Within MACE-MPA-0 (machine-learned potential), ordered Hf₀.₅Zr₀.₅Si₀.₅Ge₀.₅O₄ in I4̄ is found to have a C44 of 72.28 GPa, a highest zone-center phonon frequency of the computed cell of 791.7 1/cm, a HfZrGe₂O₈–HfZrSi₂O₈ mixing energy (I4̄ endmembers as reference) of 3.326 meV/atom, a Hill-averaged Poisson ratio of 0.317, a polycrystalline longitudinal sound velocity of 7.144 km s⁻¹ and a polycrystalline transverse sound velocity of 3.701 km s⁻¹. Within PET-OMat-S (machine-learned potential), lonsdaleite (carbon) in P6₃/mmc is found to have a C44 of 465.8 GPa, a Hill-averaged Poisson ratio of 0.067, a polycrystalline longitudinal sound velocity of 17.93 km s⁻¹, a polycrystalline transverse sound velocity of 12.21 km s⁻¹ and an elastic-constant Debye temperature T_D of 2214 K. In the lab, C (diamond) shows a Debye temperature of 2230 K (low temperature limit). In the lab, C (diamond, Fd-3m) shows a Poisson's ratio of 0.07 (298 K), a longitudinal speed of sound of 18.1 km/s (298 K) and a transverse speed of sound of 12.3 km/s (derived from measured elastic constants). SiV₂MoO₁₀ in P4̄ was studied in PET-MAD-S 1.6+D3(BJ) (machine-learned potential), where its C44 equals 32.65 GPa. Within rigid-ion Morse (force field), magnesium metasilicate in R32 is found to have a C44 of 46.15 GPa, a highest zone-center phonon frequency of the computed cell of 914.4 1/cm, a Hill-averaged Poisson ratio of 0.343, a polycrystalline longitudinal sound velocity of 9.271 km s⁻¹, a polycrystalline transverse sound velocity of 4.531 km s⁻¹ and an elastic-constant Debye temperature T_D of 725.6 K. Measurements on MgSiO3 (bridgmanite, Pnma) find a transverse speed of sound of 6.69 km/s. Measurements on MgSiO3 (orthorhombic) find a Poisson's ratio of 0.216 (single crystal, 298 K, Hill average from single-crystal elastic constants, Brillouin scattering). Measurements on MgSiO3 (perovskite, Pnma) find a longitudinal speed of sound of 11.04 km/s (298 K, Brillouin scattering). Measurements on MgSiO3 (phase not stated) find a Debye temperature of 710 K. Nb₂Ti₅C₃N₄ in R3m was studied in MACE-MPA-0 (machine-learned potential), where its C44 equals 191.6 GPa and its Hill-averaged Poisson ratio equals 0.258. Within SevenNet-0+D3(BJ) (machine-learned potential), ordered In₀.₅Ga₀.₅Se₀.₅Te₀.₅ in P3m1 is found to have a C44 of 3.91 GPa and a Hill-averaged Poisson ratio of 0.353. ordered Na₀.₅Li₀.₅Ta₀.₅Nb₀.₅O₃ in R3 was studied in SevenNet-0 (machine-learned potential), where its C44 equals 18.88 GPa, its highest zone-center phonon frequency of the computed cell equals 766.3 1/cm, its NaLiNb₂O₆–NaLiTa₂O₆ mixing energy (R3 endmembers as reference) equals 2.481 meV/atom, its Hill-averaged Poisson ratio equals 0.303, its polycrystalline longitudinal sound velocity equals 4.578 km s⁻¹ and its polycrystalline transverse sound velocity equals 2.435 km s⁻¹. Bi2TeSe in P3m1 was studied in PET-MAD-S 1.6+D3(BJ) (machine-learned potential), where its C44 equals 18.75 GPa. Within PET-OMat-S (machine-learned potential), AuNiMn₂Sb₂ in R3m is found to have a C44 of 29.12 GPa. Within SevenNet-0 (machine-learned potential), MoCrN₂ in P6₃/mmc is found to have a C44 of 38.54 GPa and a Hill-averaged Poisson ratio of 0.363. thallium gallium ditelluride in I4/mcm was studied in DFT-r2SCAN, where its C44 equals 15.18 GPa, its Hill-averaged Poisson ratio equals 0.261, its polycrystalline longitudinal sound velocity equals 2.546 km s⁻¹, its polycrystalline transverse sound velocity equals 1.448 km s⁻¹ and its elastic-constant Debye temperature T_D equals 151.7 K. Experimentally, it has a Debye temperature of 155 K (TlSe type). Ni₃Pt₂Co₃ in P4mm was studied in MACE-MPA-0 (machine-learned potential), where its C44 equals 134.3 GPa and its Hill-averaged Poisson ratio equals 0.285. Within PET-OMAD-S (machine-learned potential), In₆N₅As in R3 is found to have a C44 of 36.80 GPa, a Hill-averaged Poisson ratio of 0.321 and a Vickers hardness predicted by an empirical model of 6.708 GPa. Within SevenNet-l3i5 (machine-learned potential), Nb₅HfN₆ in P6̄m2 is found to have a C44 of 143.0 GPa and a Hill-averaged Poisson ratio of 0.292. Within PBE+D3(BJ), Zn₂NCl in R3m is found to have a C44 of 5.03 GPa and a Hill-averaged Poisson ratio of 0.340. NiCuAl3 in P3m1 was studied in MACE-MPA-0 (machine-learned potential), where its C44 equals 74.14 GPa.